Calculated properties

| crystal | space group | system | theory | result |
|---|---|---|---|---|
| MnCoCdSi | P4mm | (110) surface, 5.8 Å film | PBEsol | magnetization M 0.85 Bohr magnetons per atom |
| NiIr4 | #87 | - | PBEsol | elastic constant C33 540.9 GPa; elastic constant C44 232.4 GPa; VRH Poisson's ratio 0.272; isotropic aggregate V_P 5.463 km/s; polycrystalline transverse sound velocity 3.058 km/s; Debye temperature (elastic) 426.6 K |
| PbZn2Y2 | #127 | - | r2SCAN | lattice parameter a 7.191 Å; c-axis lattice parameter 4.485 Å; D_calc 7.385 g/cm³; ⟨d_NN⟩ 2.788 Å; average distance between Pb and its 4 nearest neighbours 2.862 Å |
| (100)-oriented Rh3BSn surface | #127 | 11.4 Å thick film | r2SCAN | ⟨d_NN⟩ 2.161 Å; film thickness t from the outermost nuclear positions 10.43 Å; min. internuclear distance 1.920 Å |
| PbThBr6 | #163 | - | PBEsol | effective mass of electrons 1.04 m_e |
| La2FeCoO6 | R-3 | (11-20) surface, 5.4 Å film | r2SCAN | calculated bandgap 0.44 eV |
| In2Pd | #140 | neutral antisite In on the Pd sublattice (In_Pd), palladium-rich, 24 atoms/cell | r2SCAN | ΔE_f 2.43 eV |
| Ca2La4As3N2 | I4/mmm | neutral La vacancy, 33-atom cell, from the pure elements | r2SCAN | ΔE_f 1.94 eV |